DFT results

BeO(10-10) with a Ca4P2O(001) overlayer, coincidence cell 2 was studied in r²SCAN+rVV10 with HSE06 band edges, where its valence band offset of Ca4P2O with respect to BeO equals 3.72 eV and its conduction band offset of Ca4P2O with respect to BeO equals -3.84 eV.
Within r²SCAN+rVV10 with HSE06 band edges, Pa-3 MgTe2(100) on Pnna GeAsSe(001) is found to have a valence band offset of MgTe2 with respect to GeAsSe of 0.570 eV and a conduction band offset of MgTe2 with respect to GeAsSe of 0.0355 eV.
Within r²SCAN+rVV10 with HSE06 band edges, SiO2(001) (I-42d) with an AlInP2(001) [zincblende (100)] overlayer, coincidence cell 2 is found to have a valence band offset of AlInP2 with respect to SiO2 of 3.35 eV and a conduction band offset of AlInP2 with respect to SiO2 of -2.30 eV.
Within r²SCAN+rVV10 with HSE06 band edges, trigonal Si3N4(10-10) with a CaP(10-10) overlayer is found to have a valence band offset of CaP with respect to Si3N4 of 1.54 eV and a conduction band offset of CaP with respect to Si3N4 of -3.58 eV.
cubic LaAlO3(110) with a GaP(110) overlayer was studied in r²SCAN+rVV10 with HSE06 band edges, where its valence band offset of GaP with respect to LaAlO3 equals 3.40 eV and its conduction band offset of GaP with respect to LaAlO3 equals 0.747 eV.
Within r²SCAN+rVV10 with HSE06 band edges, Cs2O(10-14) with a BiOI(001) overlayer is found to have a valence band offset of BiOI with respect to Cs2O of -1.74 eV and a conduction band offset of BiOI with respect to Cs2O of -2.00 eV.
cubic CuI(110) with a Ba2ZnAs2(110) overlayer was studied in r²SCAN+rVV10 with HSE06 band edges, where its valence band offset of Ba2ZnAs2 with respect to CuI equals 1.62 eV and its conduction band offset of Ba2ZnAs2 with respect to CuI equals 0.180 eV.
Within r²SCAN+rVV10 with HSE06 band edges, Na2HgO2(001) with an InGaO3(10-12) overlayer is found to have a valence band offset of InGaO3 with respect to Na2HgO2 of -2.71 eV and a conduction band offset of InGaO3 with respect to Na2HgO2 of -2.21 eV.
Within r²SCAN+rVV10 with HSE06 band edges, Fm-3m CaF2(110) on P-31m SrSb2O6(11-20) is found to have a valence band offset of CaF2 with respect to SrSb2O6 of -1.89 eV and a conduction band offset of CaF2 with respect to SrSb2O6 of 2.74 eV.
ZrGeTe4(010) with a PtO2(100) overlayer was studied in r²SCAN+rVV10 with HSE06 band edges, where its valence band offset of PtO2 with respect to ZrGeTe4 equals -1.07 eV and its conduction band offset of PtO2 with respect to ZrGeTe4 equals 0.402 eV.
Within r²SCAN+rVV10 with HSE06 band edges, SnO2(100) with a cubic PbTiO3(110) overlayer is found to have a valence band offset of PbTiO3 with respect to SnO2 of 1.45 eV and a conduction band offset of PbTiO3 with respect to SnO2 of 1.30 eV.
Pm-3m BaZrO3(100) on F-43m CdSe(110), fit 2 was studied in r²SCAN+rVV10 with HSE06 band edges, where its valence band offset of BaZrO3 with respect to CdSe equals -1.95 eV and its conduction band offset of BaZrO3 with respect to CdSe equals 1.34 eV.
Within r²SCAN+rVV10 with HSE06 band edges, Fm-3m CaS(100) on P21/c Pb2O3(10-1) is found to have a valence band offset of CaS with respect to Pb2O3 of 0.594 eV and a conduction band offset of CaS with respect to Pb2O3 of 2.00 eV.
AlAs(110) with an AlGaAs2(100) [zincblende (110)] overlayer was studied in r²SCAN+rVV10 with HSE06 band edges, where its valence band offset of AlGaAs2 with respect to AlAs equals 0.327 eV and its conduction band offset of AlGaAs2 with respect to AlAs equals 0.0968 eV.
Within r²SCAN+rVV10 with HSE06 band edges, SnS(100) with a GaS(0001) overlayer is found to have a valence band offset of GaS with respect to SnS of -1.34 eV and a conduction band offset of GaS with respect to SnS of -0.288 eV.
TlF(100) with a MgS(100) overlayer was studied in r²SCAN+rVV10 with HSE06 band edges, where its valence band offset of MgS with respect to TlF equals 1.40 eV and its conduction band offset of MgS with respect to TlF equals 1.73 eV.
Within r²SCAN+rVV10 with HSE06 band edges, WSe2(0001) with an AgBr(100) overlayer is found to have a valence band offset of AgBr with respect to WSe2 of -0.711 eV and a conduction band offset of AgBr with respect to WSe2 of -0.182 eV.
LaAsTe(001) with a KZnF3(100) overlayer was studied in r²SCAN+rVV10 with HSE06 band edges, where its valence band offset of KZnF3 with respect to LaAsTe equals -5.27 eV and its conduction band offset of KZnF3 with respect to LaAsTe equals 0.657 eV.
AgBr(100) with an AlSb(100) overlayer was studied in r²SCAN+rVV10 with HSE06 band edges, where its valence band offset of AlSb with respect to AgBr equals 0.779 eV and its conduction band offset of AlSb with respect to AgBr equals 0.389 eV.
Within r²SCAN+rVV10 with HSE06 band edges, Y2O3(110) with an InF3(10-14) overlayer is found to have a valence band offset of InF3 with respect to Y2O3 of -2.67 eV and a conduction band offset of InF3 with respect to Y2O3 of -1.91 eV.
Fm-3m K2O(111) on P63/mmc WSe2(0001) was studied in r²SCAN+rVV10 with HSE06 band edges, where its valence band offset of K2O with respect to WSe2 equals 0.460 eV and its conduction band offset of K2O with respect to WSe2 equals 2.26 eV.
Within r²SCAN+rVV10 with HSE06 band edges, Bi2Te2Se(0001) with a hexagonal Si3N4(10-10) overlayer is found to have a valence band offset of Si3N4 with respect to Bi2Te2Se of -1.24 eV and a conduction band offset of Si3N4 with respect to Bi2Te2Se of 4.25 eV.
tetragonal HfO2(101) with an Ar(111) overlayer was studied in r²SCAN+rVV10 with HSE06 band edges, where its valence band offset of Ar with respect to HfO2 equals -2.93 eV and its conduction band offset of Ar with respect to HfO2 equals 1.18 eV.
F-43m BeTe(110) on Fm-3m CaO(100) was studied in r²SCAN+rVV10 with HSE06 band edges, where its valence band offset of BeTe with respect to CaO equals 1.85 eV and its conduction band offset of BeTe with respect to CaO equals -1.08 eV.